First-principles data

formula & space group & method & result \\
\hline
Sr$_{2}$VO(AsO$_{4}$)$_{2}$ & Cc & r2SCAN+U & n-type DOS effective mass 5.2 m0; effective density of states in the conduction band at 300 K 3e+20 cm^-3; E(next same-spin CB) − E(lowest CB) 0.02 eV; energy separation to the opposite-spin conduction band minimum 0.77 eV; hole effective mass 11 m0; effective hole mass for density of states calculations 10 m0 \\
Rb$_{2}$Pb$_{3}$Br$_{8}$ & C2/m & r2SCAN+rVV10 & n-type DOS effective mass 0.64 m0; effective density of states in the conduction band at 300 K 1.3e+19 cm^-3; CB1–CB2 separation 0.72 eV; hole effective mass 3.6 m0; effective hole mass for density of states calculations 5.0 m0; effective valence band density of states (300 K) 2.8e+20 cm^-3 \\
K$_{3}$Sr$_{2}$PuO$_{6}$ & C2/m & r2SCAN & n-type DOS effective mass 30 m0; effective density of states in the conduction band at 300 K 4e+21 cm^-3; E(next same-spin CB) − E(lowest CB) 0.39 eV; hole effective mass 14 m0; effective hole mass for density of states calculations 15 m0; effective valence band density of states (300 K) 1.5e+21 cm^-3 \\
CaLa3Co2O8 & Cm & r2SCAN+U & n-type DOS effective mass 5.5 m0; effective density of states in the conduction band at 300 K 3.3e+20 cm^-3; E(next same-spin CB) − E(lowest CB) 1.36 eV; hole effective mass 0.69 m0; effective hole mass for density of states calculations 2.3 m0; effective valence band density of states (300 K) 8.7e+19 cm^-3 \\
KTmGeCl$_{6}$ & P312 & r2SCAN+rVV10 & n-type DOS effective mass 2.1 m0; effective density of states in the conduction band at 300 K 7.4e+19 cm^-3; CB1–CB2 separation 0.24 eV; hole effective mass 8.6 m0; effective hole mass for density of states calculations 10 m0; effective valence band density of states (300 K) 8.3e+20 cm^-3 \\
RbTlFe$_{2}$Br$_{8}$ & P-1 & r2SCAN+U+rVV10 & n-type DOS effective mass 9.1 m0; effective density of states in the conduction band at 300 K 6.8e+20 cm^-3; E(next same-spin CB) − E(lowest CB) 0.00 eV; hole effective mass 4.0 m0; effective hole mass for density of states calculations 5.3 m0; effective valence band density of states (300 K) 3e+20 cm^-3 \\
C$_{10}$H$_{7}$Br$_{5}$O & P-1 & r2SCAN+rVV10 & n-type DOS effective mass 5.0 m0; effective density of states in the conduction band at 300 K 2.8e+20 cm^-3; CB1–CB2 separation 0.08 eV; hole effective mass 5.5 m0; effective hole mass for density of states calculations 7.3 m0; effective valence band density of states (300 K) 5e+20 cm^-3 \\
GdCrSeO6 & P-31c & r2SCAN+U & n-type DOS effective mass 2.2 m0; effective density of states in the conduction band at 300 K 8e+19 cm^-3; E(next same-spin CB) − E(lowest CB) 0.05 eV; hole effective mass 8.1 m0; effective hole mass for density of states calculations 10 m0; effective valence band density of states (300 K) 8.1e+20 cm^-3 \\
C$_{7}$H$_{7}$Cl$_{5}$Ru & P-1 & r2SCAN+rVV10 & n-type DOS effective mass 8.9 m0; effective density of states in the conduction band at 300 K 6.6e+20 cm^-3; CB1–CB2 separation 0.17 eV; hole effective mass 9.6 m0; effective hole mass for density of states calculations 7.6 m0; effective valence band density of states (300 K) 5.2e+20 cm^-3 \\
ThGeO4 & I41/a & r2SCAN & n-type DOS effective mass 0.71 m0; effective density of states in the conduction band at 300 K 1.5e+19 cm^-3; CB1–CB2 separation 0.75 eV; hole effective mass 3.2 m0; effective hole mass for density of states calculations 9.2 m0; effective valence band density of states (300 K) 7e+20 cm^-3 \\
C$_{7}$H$_{2}$Ag$_{2}$O$_{6}$ & C2/c & r2SCAN+rVV10 & n-type DOS effective mass 13 m0; effective density of states in the conduction band at 300 K 1.2e+21 cm^-3; CB1–CB2 separation 0.00 eV; hole effective mass 2.8 m0; effective hole mass for density of states calculations 2.7 m0; effective valence band density of states (300 K) 1.1e+20 cm^-3 \\
Cd2(BO3)F & Pnma & r2SCAN & n-type DOS effective mass 0.40 m0; effective density of states in the conduction band at 300 K 6.3e+18 cm^-3; CB1–CB2 separation 1.67 eV; hole effective mass 3.2 m0; effective hole mass for density of states calculations 4.6 m0; effective valence band density of states (300 K) 2.5e+20 cm^-3 \\